Simulation summary

[PBEsol on HSE06 geometries] ordered Hf0.5Zr0.5O2 [Pc, #7], fluorine–titanium complex (F_O–Ti_Hf), polar orthorhombic phase, Hf and Zr in alternate (001) planes, charge +2, spin 1/2, on the O site with 1 Hf and 2 Zr at a mean 2.11 Å, about C1 symmetry, nucleus: O with 2 Hf at 2.06 to 2.11 Å and 1 Zr at 2.19 Å, 2.78 Å from the atom with the most spin: ¹⁷O Fermi contact term = -3.46 MHz, ¹⁷O anisotropic hfi parameter (A∥ − a)/2 = -7.15 MHz, oxygen-17 quadrupole coupling constant (QCC) = 0.76 MHz, Voronoi spin population of the atom = 0.045 electrons
[DD-PBE0 on HSE06 geometries] α-alumina, gold incorporated on the aluminum sublattice (Au_Al), charge -1, spin 1/2, about C1 symmetry, nucleus: O with 3 Al at 1.78 to 1.90 Å and 1 Au at 2.42 Å, 2.42 Å from the atom with the most spin: ¹⁷O Fermi contact term = 7.53 MHz, ¹⁷O anisotropic hfi parameter (A∥ − a)/2 = 0.63 MHz, oxygen-17 quadrupole coupling constant (QCC) = 3.28 MHz, Voronoi spin population of the atom = -0.009 electrons
[DD-PBE0 on HSE06 geometries] monoclinic zirconia [P2_1/c, #14], scandium–vacancy complex (Sc_Zr–V_O), charge +2, spin 1/2, on the O site with 3 Zr at a mean 2.09 Å, about C1 symmetry, nucleus: O with 3 Zr at 2.05 to 2.22 Å, 2.59 Å from the atom with the most spin: ¹⁷O Fermi contact term = -16.5 MHz, ¹⁷O anisotropic hfi parameter (A∥ − a)/2 = -15.5 MHz, oxygen-17 quadrupole coupling constant (QCC) = -1.81 MHz, Voronoi spin population of the atom = 0.091 electrons
[PBEsol on HSE06 geometries] beta-Ga2O3 [C2/m], Mg on Ga's site next to interstitial Ga, charge +1, spin 1/2, on the Ga site with 6 O at a mean 2.00 Å, about C1 symmetry, nucleus: O with 4 Ga at 1.91 to 2.19 Å, 2.92 Å from the atom with the most spin (remark: this charge is never the stable one): ¹⁷O Fermi contact term = -75.4 MHz, ¹⁷O anisotropic hfi parameter (A∥ − a)/2 = -7.91 MHz, oxygen-17 quadrupole coupling constant (QCC) = -2.55 MHz, Voronoi spin population of the atom = 0.061 electrons
[r2SCAN on HSE06 geometries] m-hafnium oxide, strontium–tungsten complex (Sr_Hf–W_Hf), charge -1, spin 1/2, about C1 symmetry, nucleus: O with 3 Hf at 2.08 to 2.37 Å, 1 W at 2.23 Å and 1 O at 2.33 Å, 2.23 Å from the atom with the most spin (remark: in a test radical the isotropic part was over 25% off the all-electron value): ¹⁷O Fermi contact term = -4.65 MHz, ¹⁷O anisotropic hfi parameter (A∥ − a)/2 = -3.03 MHz
[PBEsol on HSE06 geometries] tetragonal germanium dioxide, nitrogen–nitrogen complex (N_O–N_O), charge 0, spin 1, about C2h symmetry, nucleus: O with 3 Ge at 1.88 to 1.91 Å, 2.68 Å from the atom with the most spin, mean of 4 alike: ¹⁷O Fermi contact term = -2.57 MHz, ¹⁷O anisotropic hfi parameter (A∥ − a)/2 = -3.41 MHz, oxygen-17 quadrupole coupling constant (QCC) = 7.06 MHz, Voronoi spin population of the atom = 0.047 electrons
[r2SCAN on HSE06 geometries] hexagonal lanthanum oxide, nitrogen–zirconium complex (N_O–Zr_La), charge +3, spin 1/2, on the O site with 4 La at a mean 2.39 Å, about C1 symmetry, nucleus: O with 1 N at 1.36 Å and 5 La at 2.61 to 2.94 Å, 1.36 Å from the atom with the most spin (remark: in a test radical the isotropic part was over 25% off the all-electron value): ¹⁷O Fermi contact term = -36.5 MHz, ¹⁷O anisotropic hfi parameter (A∥ − a)/2 = -38.0 MHz
[r2SCAN on HSE06 geometries] quartz (silica) [P3_221, #154], hafnium–hafnium complex (Hf_Si–Hf_Si), charge +1, spin 1/2, about C1 symmetry, nucleus: O with 2 Hf at 2.08 to 2.14 Å, with the most spin (remark: in a test radical the isotropic part was over 25% off the all-electron value): ¹⁷O Fermi contact term = -90.3 MHz, ¹⁷O anisotropic hfi parameter (A∥ − a)/2 = -120 MHz
[PBEsol on HSE06 geometries] rutile titanium dioxide [P4_2/mnm, #136], cobalt incorporated on the titanium sublattice (Co_Ti), charge +2, spin 3/2, about Cs symmetry, nucleus: O with 3 Ti at 1.93 to 2.01 Å, 2.78 Å from the atom with the most spin (remark: a lower, rearranged state exists): ¹⁷O Fermi contact term = -2.47 MHz, ¹⁷O anisotropic hfi parameter (A∥ − a)/2 = 1.59 MHz, oxygen-17 quadrupole coupling constant (QCC) = 0.99 MHz, Voronoi spin population of the atom = 0.056 electrons
[r2SCAN on HSE06 geometries] magnesium oxide, gallium–scandium complex (Ga_Mg–Sc_Mg), charge -1, spin 1/2, about C2v symmetry, nucleus: O with 4 Mg at 1.89 to 2.14 Å and 1 Sc at 2.15 Å, 2.15 Å from the atom with the most spin, mean of 2 alike (remark: in a test radical the isotropic part was over 25% off the all-electron value): ¹⁷O Fermi contact term = -6.01 MHz, ¹⁷O anisotropic hfi parameter (A∥ − a)/2 = -3.26 MHz
[DD-PBE0 on HSE06 geometries] cubic yttrium oxide, aluminum–germanium complex (Al_Y–Ge_Y), charge 0, spin 1/2, on the Y site with 6 O at a mean 2.28 Å and the Y site with 6 O at a mean 2.28 Å, about C1 symmetry, nucleus: O with 1 Ge at 1.82 Å and 2 Y at 2.25 to 2.32 Å, 1.82 Å from the atom with the most spin (remark: this charge is never the stable one): ¹⁷O Fermi contact term = -45.2 MHz, ¹⁷O anisotropic hfi parameter (A∥ − a)/2 = -14.8 MHz, oxygen-17 quadrupole coupling constant (QCC) = -5.45 MHz, Voronoi spin population of the atom = 0.088 electrons